lithium silver germanide (Li2AgGe) in Fm-3m, (110) surface plane, 6.6 Å film by DFT-LDA (remark: doubtful: it includes the strain energy of another functional's geometry) → surface energy 0.99 J/m2
vanadium niobium oxide (VNbO4) in Imm2, (100) surface plane, 4.0 Å film by PET-OMat-S (machine-learned potential) → surface energy 0.35 J/m2
NbTaScYO8 in P2 by MACE-MPA-0+D3(BJ) (machine-learned potential) → highest phonon frequency at q = 0 for the cell used in the calculation 797.3 1/cm, excess enthalpy over a mechanical mixture of P2 YScTa2O8 and P2 YScNb2O8 0.594 meV/atom
silver(I) oxide, (111) slab, about 8 Å thick, with Se for the outermost O by revPBE → IP 5.24 eV
quartz (silica) in P3_121, (0001) surface plane, 9.1 Å film by PW91 → IP 8.44 eV; vs expt.: SiO2 (amorphous): ionisation energy 9.4 eV
Ca3NAs in Pm-3m by DFT (PBE) → bulk modulus K 61 GPa
alpha-Ti in P63/mmc, (0001) surface, 13.9 Å film by DFT (PBE) → surface energy 1.97 J/m2; vs expt.: Ti (P63/mmc): mean surface energy 1.7 J/m²
Sc2GaAlO6 in Cm, neutral H interstitial, 30-atom cell, from the pure elements by DFT (PBEsol) → ΔE_f 1.40 eV
lanthanum lutetium aluminum oxide (LaLuAl2O6) in R3 by PBE+D3(BJ) (remark: doubtful) → directionally averaged hole effective mass (harmonic mean) 1.700 m₀
antifluorite Mg2Sn in Fm-3m, (111) surface, 3.9 Å film by DFT (PBE) → IP 3.68 eV
LaScTa2O8 in Cm, neutral O vacancy (site 6 of 8), 24-atom cell by r2SCANh → calculated largest eigenvalue gap in the neighborhood of the Fermi level 2.957 eV, calculated ε(lowest unoccupied) − ε(highest occupied) 1.461 eV
Co3Ti3Ge2Si in P3, neutral cobalt antisite on the germanium site (Co_Ge) (next to 3 Co and 6 Ti), 27-atom cell by DFT (PBEsol) (remark: doubtful: the average over energy may be far from the value at the Fermi level itself, and can even change the other way) → DOS near E_F (about ±0.4 eV) 0.798 states/eV per atom
cobalt nickel cadmium nitride (Co3Ni3Cd2N2) in Pmmm by DFT (PBE) (remark: doubtful: it includes the strain energy of another functional's geometry) → ΔE_f 0.00 eV/atom
SnGe2SeTe2 in P3m1 by r2SCAN meta-GGA (remark: doubtful: it includes the strain energy of another functional's geometry) → ΔE_f -0.15 eV/atom
Pb2CGe in R3m by PET-MAD-S 1.6 (machine-learned potential) → G_VRH 22.82 GPa, Hill-averaged Young's modulus 59.99 GPa, elastic constant C11 83.79 GPa, elastic constant C12 36.87 GPa, elastic constant C13 36.84 GPa, elastic constant C33 96.25 GPa
cinnabar-type mercury telluride, neutral missing tellurium atom (v_Te), under +2.25% of biaxial strain in the (0001) plane, 24-atom cell, Te-rich by PBE+D3 (remark: doubtful: it includes the strain energy of another functional's geometry) → ΔE_f 2.38 eV